Simulation summary

rVV10 gives V$_{4}$Se$_{4}$Br$_{3}$Cl [Cm] a mean distance from Br to its 3 nearest neighbours of 2.694 Å and a mean distance from Cl to its 3 nearest neighbours of 2.575 Å.

r2SCAN+D3(BJ) predicts that Y$_{4}$O$_{4}$I$_{3}$Br [Cm] has a mean distance from Br to its 3 nearest neighbours of 2.929 Å and a mean distance from I to its 3 nearest neighbours of 3.126 Å.

r²SCAN gives RbLi2BiBr5Cl [P1] a mean distance from Br to its 3 nearest neighbours of 2.819 Å.

r2SCAN+rVV10 predicts that SrGe2Br5Cl [Cm] has a mean distance from Br to its 3 nearest neighbours of 2.887 Å and a mean distance from Cl to its 3 nearest neighbours of 2.784 Å.

r2SCAN+D3(BJ) gives Ca$_{2}$CdBr$_{6}$ [C2/m] a mean distance from Br to its 3 nearest neighbours of 2.859 Å.